Calculated properties

protonolysis reaction SiH₄(g) + HCl(g) → SiH₃Cl(g) + H₂(g) by transition-state theory with Eckart tunneling on PW6B95-D3(BJ)//ωB97X-D3(BJ) (remark: the same calculation in ωB97M-V missed its lab check on rates) -> log10 of the rate constant in cm³ molecule⁻¹ s⁻¹ (100 °C, high-pressure limit) -32.7, log10 of the rate constant in cm³ molecule⁻¹ s⁻¹ (200 °C, high-pressure limit) -28.3, log10 of the rate constant in cm³ molecule⁻¹ s⁻¹ (300 °C, high-pressure limit) -25.4, log10 of the rate constant in cm³ molecule⁻¹ s⁻¹ (400 °C, high-pressure limit) -23.3
Al(CH₃)₂ + H₂O abstraction channel of the gas-phase AlH(CH₃)₂ + OH reaction by transition-state theory with Eckart tunneling on CCSD(T)//ωB97X-D3(BJ) (remark: this method's rates of abstraction were about tenfold off measurements; in ωB97M-V at 300 °C it's limited by collisions, so only an upper bound; overstated, as the saddle lies below the reactants) -> log10 of the rate constant in cm³ molecule⁻¹ s⁻¹ (100 °C, high-pressure limit) -9.2, log10 of the rate constant in cm³ molecule⁻¹ s⁻¹ (200 °C, high-pressure limit) -9.2, log10 of the rate constant in cm³ molecule⁻¹ s⁻¹ (300 °C, high-pressure limit) -9.1, log10 of the rate constant in cm³ molecule⁻¹ s⁻¹ (400 °C, high-pressure limit) -9.1
gas-phase ligand-exchange reaction TiI₄ + Al(CH₃)₃ → Ti(CH₃)I₃ + Al(CH₃)₂I by transition-state theory with Eckart tunneling on r2SCAN-D4//ωB97X-D3(BJ) (remark: not checked against measurements; one step's saddle wasn't found in DFT; overstated, as the saddle lies below the reactants) -> log10 of the rate constant in cm³ molecule⁻¹ s⁻¹ (100 °C, high-pressure limit) -15.6, log10 of the rate constant in cm³ molecule⁻¹ s⁻¹ (200 °C, high-pressure limit) -15.3, log10 of the rate constant in cm³ molecule⁻¹ s⁻¹ (300 °C, high-pressure limit) -15.1, log10 of the rate constant in cm³ molecule⁻¹ s⁻¹ (400 °C, high-pressure limit) -14.9
gas-phase reaction Si(CH3)3(N(CH3)2) + SiH(NH2)3 → SiH(CH3)3 + Si(NH2)3(N(CH3)2), second reactant: a molecular model of a hydride on nitride; surface modeled: silicon nitride by transition-state theory with Eckart tunneling on PW6B95-D3(BJ)//ωB97X-D3(BJ) (remark: not checked against measurements) -> log10 of the rate constant in cm³ molecule⁻¹ s⁻¹ (100 °C, high-pressure limit) -30.8, log10 of the rate constant in cm³ molecule⁻¹ s⁻¹ (200 °C, high-pressure limit) -27.9, log10 of the rate constant in cm³ molecule⁻¹ s⁻¹ (300 °C, high-pressure limit) -26.0, log10 of the rate constant in cm³ molecule⁻¹ s⁻¹ (400 °C, high-pressure limit) -24.6
protonolysis reaction Zn(C₂H₅)₂(g) + HCOOH(g) → Zn(C₂H₅)(HCOO)(g) + C₂H₆(g) by transition-state theory with Eckart tunneling on PW6B95-D3(BJ)//ωB97X-D3(BJ) (remark: the same calculation in ωB97M-V missed its lab check on rates) -> log10 of the rate constant in cm³ molecule⁻¹ s⁻¹ (100 °C, high-pressure limit) -15.4, log10 of the rate constant in cm³ molecule⁻¹ s⁻¹ (200 °C, high-pressure limit) -15.3, log10 of the rate constant in cm³ molecule⁻¹ s⁻¹ (300 °C, high-pressure limit) -15.2, log10 of the rate constant in cm³ molecule⁻¹ s⁻¹ (400 °C, high-pressure limit) -15.1
the gas-phase protolysis RhCl(CO)2 + CH3CH(CH3)OH → Rh(CH3CH(CH3)O)(CO)2 + HCl by transition-state theory with Eckart tunneling on PW6B95-D3(BJ)//ωB97X-D3(BJ) (remark: the same calculation in ωB97M-V missed its lab check on rates) -> log10 of the rate constant in cm³ molecule⁻¹ s⁻¹ (100 °C, high-pressure limit) -20.6, log10 of the rate constant in cm³ molecule⁻¹ s⁻¹ (200 °C, high-pressure limit) -19.7, log10 of the rate constant in cm³ molecule⁻¹ s⁻¹ (300 °C, high-pressure limit) -19.0, log10 of the rate constant in cm³ molecule⁻¹ s⁻¹ (400 °C, high-pressure limit) -18.6
the gas-phase reaction NH3 + Si(OCH3)(OSiH3)3 → Si(OH)(OSiH3)3 + CH3NH2, second reactant: a molecular model of a methoxy group; surface modeled: silica by transition-state theory with Eckart tunneling on PBE0-D3(BJ)//ωB97X-D3(BJ) (remark: not checked against measurements) -> log10 of the rate constant in cm³ molecule⁻¹ s⁻¹ (100 °C, high-pressure limit) -54.3, log10 of the rate constant in cm³ molecule⁻¹ s⁻¹ (200 °C, high-pressure limit) -45.7, log10 of the rate constant in cm³ molecule⁻¹ s⁻¹ (300 °C, high-pressure limit) -40.1, log10 of the rate constant in cm³ molecule⁻¹ s⁻¹ (400 °C, high-pressure limit) -36.1
gas-phase ligand-exchange reaction WOF₄ + Al(CH₃)₃ → WO(CH₃)F₃ + Al(CH₃)₂F by transition-state theory with Eckart tunneling on r2SCAN-D4//ωB97X-D3(BJ) (remark: not checked against measurements; overstated, as the saddle lies below the reactants) -> log10 of the rate constant in cm³ molecule⁻¹ s⁻¹ (100 °C, high-pressure limit) -10.2, log10 of the rate constant in cm³ molecule⁻¹ s⁻¹ (200 °C, high-pressure limit) -11.1, log10 of the rate constant in cm³ molecule⁻¹ s⁻¹ (300 °C, high-pressure limit) -11.8, log10 of the rate constant in cm³ molecule⁻¹ s⁻¹ (400 °C, high-pressure limit) -12.2
gas-phase ligand-exchange reaction Co(CH₂CHCH₂)(CO)₃ + SiH₂Cl₂ → CoH(CO)₃ + SiHCl₂CH₂CHCH₂ by transition-state theory with Eckart tunneling on r2SCAN-D4//ωB97X-D3(BJ) (remark: not checked against measurements; part of the path wasn't followed, so the barrier may be higher) -> log10 of the rate constant in cm³ molecule⁻¹ s⁻¹ (100 °C, high-pressure limit) -31.3, log10 of the rate constant in cm³ molecule⁻¹ s⁻¹ (200 °C, high-pressure limit) -27.8, log10 of the rate constant in cm³ molecule⁻¹ s⁻¹ (300 °C, high-pressure limit) -25.6, log10 of the rate constant in cm³ molecule⁻¹ s⁻¹ (400 °C, high-pressure limit) -24.0
protonolysis reaction Pt(CH₂CHCH₂)₂(g) + N₂H₄(g) → Pt(CH₂CHCH₂)(NH₂NH)(g) + CH₃CHCH₂(g) by transition-state theory with Eckart tunneling on ωB97M-V//ωB97X-D3(BJ) (remark: this method missed its lab check on rates) -> log10 of the rate constant in cm³ molecule⁻¹ s⁻¹ (100 °C, high-pressure limit) -23.1, log10 of the rate constant in cm³ molecule⁻¹ s⁻¹ (200 °C, high-pressure limit) -21.3, log10 of the rate constant in cm³ molecule⁻¹ s⁻¹ (300 °C, high-pressure limit) -20.0, log10 of the rate constant in cm³ molecule⁻¹ s⁻¹ (400 °C, high-pressure limit) -19.1
gas-phase ligand-exchange reaction SiCl₄ + Zn(C₂H₅)₂ → SiCl₃CH₂CH₃ + Zn(C₂H₅)Cl by transition-state theory with Eckart tunneling on PBE0-D3(BJ)//ωB97X-D3(BJ) (remark: not checked against measurements) -> log10 of the rate constant in cm³ molecule⁻¹ s⁻¹ (100 °C, high-pressure limit) -27.2, log10 of the rate constant in cm³ molecule⁻¹ s⁻¹ (200 °C, high-pressure limit) -24.7, log10 of the rate constant in cm³ molecule⁻¹ s⁻¹ (300 °C, high-pressure limit) -23.0, log10 of the rate constant in cm³ molecule⁻¹ s⁻¹ (400 °C, high-pressure limit) -21.8
gas-phase reaction Al(CH3)3 + SiF(OH)(OSiH3)2 → Al(OSiF(OSiH3)2)(CH3)2 + CH4, second reactant: a molecular model of a silanol beside a fluoride; surface modeled: silica by transition-state theory with Eckart tunneling on ωB97M-V//ωB97X-D3(BJ) (remark: not checked against measurements; overstated, as the saddle lies below the reactants) -> log10 of the rate constant in cm³ molecule⁻¹ s⁻¹ (100 °C, high-pressure limit) -13.2, log10 of the rate constant in cm³ molecule⁻¹ s⁻¹ (200 °C, high-pressure limit) -13.9, log10 of the rate constant in cm³ molecule⁻¹ s⁻¹ (300 °C, high-pressure limit) -14.2, log10 of the rate constant in cm³ molecule⁻¹ s⁻¹ (400 °C, high-pressure limit) -14.5
gas-phase protolysis Ir(acac)(cod) + HI → Ir(cod)I + Hacac, Hacac: acetylacetone (enol), acac: acetylacetonate, cod: 1,5-cyclooctadiene by transition-state theory with Eckart tunneling on PW6B95-D3(BJ)//ωB97X-D3(BJ) (remark: the same calculation in ωB97M-V missed its lab check on rates) -> log10 of the rate constant in cm³ molecule⁻¹ s⁻¹ (100 °C, high-pressure limit) -17.4, log10 of the rate constant in cm³ molecule⁻¹ s⁻¹ (200 °C, high-pressure limit) -16.6, log10 of the rate constant in cm³ molecule⁻¹ s⁻¹ (300 °C, high-pressure limit) -16.1, log10 of the rate constant in cm³ molecule⁻¹ s⁻¹ (400 °C, high-pressure limit) -15.7
gas-phase reaction Hf(CH3O)3Cp + Si(OH)2(OSiH3)2 → Hf(OSi(OH)(OSiH3)2)(CH3O)2Cp + CH3OH, second reactant: a molecular model of a geminal silanol; surface modeled: silica by transition-state theory with Eckart tunneling on ωB97M-V//ωB97X-D3(BJ) (remark: not checked against measurements; overstated, as the saddle lies below the reactants) -> log10 of the rate constant in cm³ molecule⁻¹ s⁻¹ (100 °C, high-pressure limit) -12.2, log10 of the rate constant in cm³ molecule⁻¹ s⁻¹ (200 °C, high-pressure limit) -13.6, log10 of the rate constant in cm³ molecule⁻¹ s⁻¹ (300 °C, high-pressure limit) -14.4, log10 of the rate constant in cm³ molecule⁻¹ s⁻¹ (400 °C, high-pressure limit) -14.9
protonolysis reaction SiH₂Cl₂(g) + (CH₃)₂NNH₂(g) → SiH₂ClNHN(CH₃)₂(g) + HCl(g) by transition-state theory with Eckart tunneling on CCSD(T)//ωB97X-D3(BJ) (remark: the same calculation in ωB97M-V missed its lab check on rates) -> log10 of the rate constant in cm³ molecule⁻¹ s⁻¹ (100 °C, high-pressure limit) -20.3, log10 of the rate constant in cm³ molecule⁻¹ s⁻¹ (200 °C, high-pressure limit) -19.2, log10 of the rate constant in cm³ molecule⁻¹ s⁻¹ (300 °C, high-pressure limit) -18.4, log10 of the rate constant in cm³ molecule⁻¹ s⁻¹ (400 °C, high-pressure limit) -17.9
gas-phase ligand-exchange reaction SiH₂Cl₂ + SiH₂I₂ → SiHCl₂I + SiH₃I by transition-state theory with Eckart tunneling on CCSD(T)//ωB97X-D3(BJ) (remark: not checked against measurements; its basis overbinds saddles with such heavy atoms, so the barrier is probably too low) -> log10 of the rate constant in cm³ molecule⁻¹ s⁻¹ (100 °C, high-pressure limit) -40.3, log10 of the rate constant in cm³ molecule⁻¹ s⁻¹ (200 °C, high-pressure limit) -34.9, log10 of the rate constant in cm³ molecule⁻¹ s⁻¹ (300 °C, high-pressure limit) -31.3, log10 of the rate constant in cm³ molecule⁻¹ s⁻¹ (400 °C, high-pressure limit) -28.8
gas-phase reaction HfCl4 + SiH3NHSiH3 → Hf(N(SiH3)2)Cl3 + HCl, second reactant: a molecular model of an imide bridge; surface modeled: silicon nitride by transition-state theory with Eckart tunneling on PBE0-D3(BJ)//ωB97X-D3(BJ) (remark: not checked against measurements; another of the model's groups binds in the highest saddle, which may lie too low) -> log10 of the rate constant in cm³ molecule⁻¹ s⁻¹ (100 °C, high-pressure limit) -23.2, log10 of the rate constant in cm³ molecule⁻¹ s⁻¹ (200 °C, high-pressure limit) -21.5, log10 of the rate constant in cm³ molecule⁻¹ s⁻¹ (300 °C, high-pressure limit) -20.3, log10 of the rate constant in cm³ molecule⁻¹ s⁻¹ (400 °C, high-pressure limit) -19.4
the gas-phase ligand exchange TaBr5 + AlH3 → TaHBr4 + AlH2Br by transition-state theory with Eckart tunneling on PW6B95-D3(BJ)//ωB97X-D3(BJ) (remark: not checked against measurements; in ωB97M-V at 300 °C it's limited by collisions, so only an upper bound; overstated, as the saddle lies below the reactants) -> log10 of the rate constant in cm³ molecule⁻¹ s⁻¹ (100 °C, high-pressure limit) -9.4, log10 of the rate constant in cm³ molecule⁻¹ s⁻¹ (200 °C, high-pressure limit) -9.3, log10 of the rate constant in cm³ molecule⁻¹ s⁻¹ (300 °C, high-pressure limit) -9.3, log10 of the rate constant in cm³ molecule⁻¹ s⁻¹ (400 °C, high-pressure limit) -9.3
protonolysis reaction WCl₅(g) + HCOOH(g) → W(HCOO)Cl₄(g) + HCl(g) by transition-state theory with Eckart tunneling on ωB97M-V//ωB97X-D3(BJ) (remark: this method missed its lab check on rates; strong spin-orbit coupling is left out) -> log10 of the rate constant in cm³ molecule⁻¹ s⁻¹ (100 °C, high-pressure limit) -14.1, log10 of the rate constant in cm³ molecule⁻¹ s⁻¹ (200 °C, high-pressure limit) -13.9, log10 of the rate constant in cm³ molecule⁻¹ s⁻¹ (300 °C, high-pressure limit) -13.8, log10 of the rate constant in cm³ molecule⁻¹ s⁻¹ (400 °C, high-pressure limit) -13.7
protonolysis reaction MoOCl₄(g) + HCOOH(g) → MoO(HCOO)Cl₃(g) + HCl(g) by transition-state theory with Eckart tunneling on ωB97M-V//ωB97X-D3(BJ) (remark: this method missed its lab check on rates; overstated, as the saddle lies below the reactants) -> log10 of the rate constant in cm³ molecule⁻¹ s⁻¹ (100 °C, high-pressure limit) -12.8, log10 of the rate constant in cm³ molecule⁻¹ s⁻¹ (200 °C, high-pressure limit) -13.0, log10 of the rate constant in cm³ molecule⁻¹ s⁻¹ (300 °C, high-pressure limit) -13.0, log10 of the rate constant in cm³ molecule⁻¹ s⁻¹ (400 °C, high-pressure limit) -13.1
gas-phase ligand-exchange reaction SiBr₄ + AlCl₃ → SiBr₃Cl + AlBrCl₂ by transition-state theory with Eckart tunneling on PW6B95-D3(BJ)//ωB97X-D3(BJ) (remark: not checked against measurements) -> log10 of the rate constant in cm³ molecule⁻¹ s⁻¹ (100 °C, high-pressure limit) -22.0, log10 of the rate constant in cm³ molecule⁻¹ s⁻¹ (200 °C, high-pressure limit) -20.5, log10 of the rate constant in cm³ molecule⁻¹ s⁻¹ (300 °C, high-pressure limit) -19.5, log10 of the rate constant in cm³ molecule⁻¹ s⁻¹ (400 °C, high-pressure limit) -18.7
the gas-phase protolysis Ni(tmeda)Cl2 + HI → Ni(tmeda)ClI + HCl, tmeda: tetramethylethylenediamine by transition-state theory with Eckart tunneling on ωB97M-V//ωB97X-D3(BJ) (remark: this method missed its lab check on rates) -> log10 of the rate constant in cm³ molecule⁻¹ s⁻¹ (100 °C, high-pressure limit) -14.1, log10 of the rate constant in cm³ molecule⁻¹ s⁻¹ (200 °C, high-pressure limit) -14.1, log10 of the rate constant in cm³ molecule⁻¹ s⁻¹ (300 °C, high-pressure limit) -14.0, log10 of the rate constant in cm³ molecule⁻¹ s⁻¹ (400 °C, high-pressure limit) -14.0
gas-phase silylation SiH(N(CH3)2)3 + SiH4 → CH3N(CH3)Si(N(CH3)2)(SiH3)N(CH3)CH3 + H2 by transition-state theory with Eckart tunneling on r2SCAN-D4//ωB97X-D3(BJ) (remark: not checked against measurements) -> log10 of the rate constant in cm³ molecule⁻¹ s⁻¹ (100 °C, high-pressure limit) -49.1, log10 of the rate constant in cm³ molecule⁻¹ s⁻¹ (200 °C, high-pressure limit) -41.8, log10 of the rate constant in cm³ molecule⁻¹ s⁻¹ (300 °C, high-pressure limit) -37.0, log10 of the rate constant in cm³ molecule⁻¹ s⁻¹ (400 °C, high-pressure limit) -33.5
protonolysis reaction InCl₃(g) + HI(g) → InCl₂I(g) + HCl(g) by transition-state theory with Eckart tunneling on PW6B95-D3(BJ)//ωB97X-D3(BJ) (remark: the same calculation in ωB97M-V missed its lab check on rates; overstated, as the saddle lies below the reactants) -> log10 of the rate constant in cm³ molecule⁻¹ s⁻¹ (100 °C, high-pressure limit) -11.1, log10 of the rate constant in cm³ molecule⁻¹ s⁻¹ (200 °C, high-pressure limit) -11.5, log10 of the rate constant in cm³ molecule⁻¹ s⁻¹ (300 °C, high-pressure limit) -11.7, log10 of the rate constant in cm³ molecule⁻¹ s⁻¹ (400 °C, high-pressure limit) -11.9